Calculated properties

* Al(CH2CHCH2)(C2H5) adsorbed on Al/Ir-terminated IrAl(110): rev-vdW-DF2 minimum bond length from adsorbed-species aluminum to surface iridium 2.54 Å, nearest-neighbor distance from adsorbate Al to surface Al 2.60 Å, minimum bond length from adsorbed-species carbon to surface aluminum 2.34 Å, minimum bond length from adsorbed-species carbon to surface iridium 2.20 Å, largest Al-C bond length inside the adsorbate 2.18 Å, maximum C-C bond length within the adsorbate 1.53 Å
* AlH2(acac) on Ir(111), acac: acetylacetonate: rev-vdW-DF2 (remark: a bond is so stretched that an adsorbate may be little more than its pieces) minimum bond length from adsorbed-species aluminum to surface iridium 2.43 Å, minimum bond length from adsorbed-species hydrogen to surface iridium 1.62 Å, maximum C-C bond length within the adsorbate 1.49 Å, largest Al-O bond length inside the adsorbate 1.83 Å, intramolecular C–O bond length of the adsorbed species 1.30 Å, intramolecular Al–H bond length of the adsorbed species 2.01 Å